intermetallic TiMo3Ru4 in Cmmm by DFT (PBE) => volume 14.7 Å³ per atom